Simulation summary

BaCaO9P2V (P21/c); r2SCAN+U; rms displacement at 298 K (Ba, a): 0.100 Å; rms displacement at 298 K (Ba, b): 0.089 Å; rms displacement at 298 K (Ba, c): 0.100 Å; rms displacement at 298 K (Ca, a): 0.087 Å; rms displacement at 298 K (Ca, b): 0.081 Å; rms displacement at 298 K (Ca, c): 0.089 Å
HgSeSn (P3m1); r2SCAN+rVV10; rms displacement at 298 K (Hg, c): 0.133 Å; rms displacement at 298 K (Hg, perpendicular to c): 0.160 Å; rms displacement at 298 K (Sn, c): 0.148 Å; rms displacement at 298 K (Sn, perpendicular to c): 0.135 Å; rms displacement at 298 K (Se, c): 0.138 Å; rms displacement at 298 K (Se, perpendicular to c): 0.138 Å
ErS2 (P21/c); r²SCAN; rms displacement at 298 K (Er, a): 0.083 Å; rms displacement at 298 K (Er, b): 0.080 Å; rms displacement at 298 K (Er, c): 0.083 Å; rms displacement at 298 K (S, a): 0.081 Å; rms displacement at 298 K (S, b): 0.088 Å; rms displacement at 298 K (S, c): 0.083 Å
GeO4Ti (P21/c); r²SCAN; rms displacement at 298 K (O, a): 0.066 Å; rms displacement at 298 K (O, b): 0.069 Å; rms displacement at 298 K (O, c): 0.066 Å
BiGaPt2Zr2 (I-42d); r²SCAN; rms displacement at 298 K (Zr, c): 0.065 Å; rms displacement at 298 K (Zr, perpendicular to c): 0.067 Å; rms displacement at 298 K (Pt, c): 0.068 Å; rms displacement at 298 K (Pt, perpendicular to c): 0.068 Å; rms displacement at 298 K (Ga, c): 0.075 Å; rms displacement at 298 K (Ga, perpendicular to c): 0.079 Å
BrHN2Sr4 (R-3m); r²SCAN; rms displacement at 298 K (Sr, c): 0.092 Å; rms displacement at 298 K (Sr, perpendicular to c): 0.091 Å; rms displacement at 298 K (N, c): 0.106 Å; rms displacement at 298 K (N, perpendicular to c): 0.094 Å; rms displacement at 298 K (H, c): 0.173 Å; rms displacement at 298 K (H, perpendicular to c): 0.196 Å
NaLiSiF6 (P312); r²SCAN; rms displacement at 298 K (Na, c): 0.110 Å; rms displacement at 298 K (Na, perpendicular to c): 0.124 Å; rms displacement at 298 K (Li, c): 0.154 Å; rms displacement at 298 K (Li, perpendicular to c): 0.115 Å; rms displacement at 298 K (Si, c): 0.102 Å; rms displacement at 298 K (Si, perpendicular to c): 0.090 Å
CuO8S2Sr (P-1); r²SCAN; rms displacement at 298 K (S, a): 0.077 Å; rms displacement at 298 K (S, b): 0.082 Å; rms displacement at 298 K (S, c): 0.090 Å; rms displacement at 298 K (O, a): 0.101 Å; rms displacement at 298 K (O, b): 0.106 Å; rms displacement at 298 K (O, c): 0.116 Å
Cl18K2MnNb6 (R-3); r2SCAN+U; rms displacement at 298 K (K, c): 0.192 Å; rms displacement at 298 K (K, perpendicular to c): 0.236 Å; rms displacement at 298 K (Mn, c): 0.113 Å; rms displacement at 298 K (Mn, perpendicular to c): 0.113 Å; rms displacement at 298 K (Nb, c): 0.086 Å; rms displacement at 298 K (Nb, perpendicular to c): 0.088 Å
CuO24P6Sb3 (R3); r²SCAN; rms displacement at 298 K (Cu, c): 0.070 Å; rms displacement at 298 K (Cu, perpendicular to c): 0.067 Å; rms displacement at 298 K (Sb, c): 0.061 Å; rms displacement at 298 K (Sb, perpendicular to c): 0.061 Å; rms displacement at 298 K (P, c): 0.071 Å; rms displacement at 298 K (P, perpendicular to c): 0.065 Å
AgGaTe4Zn2 (I-42m); r2SCAN+rVV10; rms displacement at 298 K (Te, c): 0.113 Å; rms displacement at 298 K (Te, perpendicular to c): 0.111 Å
Br6Pb2Pd (P21/c); r2SCAN+rVV10; rms displacement at 298 K (Pb, a): 0.160 Å; rms displacement at 298 K (Pb, b): 0.162 Å; rms displacement at 298 K (Pb, c): 0.158 Å; rms displacement at 298 K (Pd, a): 0.124 Å; rms displacement at 298 K (Pd, b): 0.122 Å; rms displacement at 298 K (Pd, c): 0.122 Å